Simulation summary

YPt$_{3}$As (I4mm, #107) by MACE-MPA-0 (machine-learned potential) → formation energy -0.82 eV/atom
Ca$_{3}$SiO (Imma, #74) by HSE (remark: doubtful: it includes the strain energy of another functional's geometry) → formation energy -1.51 eV/atom
Gd2Bi2S3O3 (Cm) by r²SCAN (remark: doubtful: it includes the strain energy of another functional's geometry) → formation energy -1.92 eV/atom
Ir3Rh3Al8 (Pm) by r2SCAN+rVV10 (remark: doubtful: it includes the strain energy of another functional's geometry) → formation energy -0.93 eV/atom
Ag$_{2}$In$_{2}$Sn (P4/mbm, #127) by MACE-MPA-0 (machine-learned potential) → formation energy 0.02 eV/atom
CdSnO$_{3}$ (cadmium metastannate) (R3c, #161) by AM05 (remark: doubtful: it includes the strain energy of another functional's geometry) → formation energy -1.37 eV/atom
ordered Cs$_{0.2}$Rb$_{0.8}$F (C2/m, #12) by GGA-PBEsol → formation energy -2.66 eV/atom
Co$_{4}$Ag$_{4}$CuRu$_{3}$ (Cm, #8) by HSE (remark: doubtful: it includes the strain energy of another functional's geometry) → formation energy 0.31 eV/atom